[HSE06] nitrogen dangling bond with two Si neighbours and one Ga neighbour plus an added F atom, near the interface of Si3N4 grown on the polar faces of Al0.25Ga0.75N, 1.4 Å into amorphous Si3N4 from interface 1 (metal-polar Al0.25Ga0.75N(0001)/Si3N4) (remark: one site in one model; a metastable level; the glass itself may hold the carrier; a lower structure may be missing; a nearby site is lower; a lower state of another sort isn't counted; the carrier is trapped on other atoms nearby; this method missed its lab check): transition level above valence band of Al0.25Ga0.75N (+1/0) = 0.68 eV